With r2SCAN on HSE06 geometries, we obtain for a defect pair of substitutional S on the O site and the F interstitial (S_O–Fᵢ) in monoclinic HfO₂ (P2₁/c) (charge 0, spin 1/2, on the O site with 3 Hf at a mean 2.08 Å, about C1 symmetry, nucleus: Hf with 6 O at 2.12 to 2.31 Å, 1 F at 2.24 Å and 1 S at 2.45 Å, 2.45 Å from the atom with the most spin) (remark: this charge is never the stable one) a net spin on the atom (in its Voronoi cell) of 0.015 electrons.

With DD-PBE0 on HSE06 geometries, we obtain for a defect pair of substitutional Si on the Ga site and a Ga vacancy defect (Si_Ga–Vac_Ga) in zinc blende GaP (charge +1, spin 3/2, about Cs symmetry, nucleus: P with 4 Ga at 2.36 to 2.37 Å, 3.79 Å from the atom with the most spin, mean of 2 alike) (remark: the ground state is unsure) a net spin on the atom (in its Voronoi cell) of 0.051 electrons.

Calculations on Sc on Hf's site next to Ti on Hf's site in HfZrO4 (Pc) (polar orthorhombic phase, Hf and Zr in alternate (001) planes, charge 0, spin 1/2, about C1 symmetry, nucleus: Hf with 7 O at 2.02 to 2.41 Å, 4.68 Å from the atom with the most spin) with HSE06 hybrid DFT (remark: a lower, rearranged state exists) yield a net spin on the atom (in its Voronoi cell) of 0.001 electrons.

With HSE06 hybrid DFT, we obtain for substitutional Tc on the Si site (Tc_Si) in beta-N₄Si₃ (charge +1, spin 1, about Cs symmetry, nucleus: Si with 4 N at 1.71 to 1.75 Å, 2.95 Å from the atom with the most spin) a net spin on the atom (in its Voronoi cell) of 0.010 electrons, a net s spin on the atom (in its PAW sphere) of 0.004 electrons, a net p spin on the atom (in its PAW sphere) of 0.006 electrons and a net d spin on the atom (in its PAW sphere) of 0.002 electrons.

Calculations on a defect pair of substitutional Au and substitutional Ge (Au_Si–Ge_Si) in diamond cubic Si (Fd-3m) (charge 0, spin 3/2, about C3v symmetry, nucleus: Si with 4 Si at 2.35 to 2.36 Å, 6.02 Å from the atom with the most spin, mean of 3 alike) with r2SCAN on HSE06 geometries (remark: the ground state is unsure) yield a net spin on the atom (in its Voronoi cell) of 0.034 electrons.

With HSE06 hybrid DFT, we obtain for a defect pair of substitutional Al on the Y site and substitutional Al on the Y site (Al_Y–Al_Y) in C-type O₃Y₂ (charge +1, spin 1/2, on the Y site with 6 O at a mean 2.28 Å and the Y site with 6 O at a mean 2.28 Å, about C1 symmetry, nucleus: Y with 6 O at 2.24 to 2.34 Å, 3.83 Å from the atom with the most spin) (remark: a lower, rearranged state exists) a net spin on the atom (in its Voronoi cell) of -0.001 electrons, a net p spin on the atom (in its PAW sphere) of -0.001 electrons and a net d spin on the atom (in its PAW sphere) of -0.001 electrons.

Calculations on substitutional Os on the Ti site (Os_Ti) in rutile O₂Ti (charge 0, spin 1, about D2h symmetry, nucleus: Os with 6 O at 1.95 to 2.01 Å, part of the defect and with the most spin) with PBEsol on HSE06 geometries yield a net spin on the atom (in its Voronoi cell) of 1.215 electrons.

Calculations on a defect pair of substitutional P on the Si site and a Si vacancy defect (P_Si–Vac_Si) in 3C-CSi (F-43m) (3C polytype, charge 0, spin 3/2, about Cs symmetry, nucleus: Si with 4 C at 1.84 to 1.90 Å, 1.84 Å from the atom with the most spin, mean of 2 alike) with PBEsol on HSE06 geometries yield a net spin on the atom (in its Voronoi cell) of 0.014 electrons.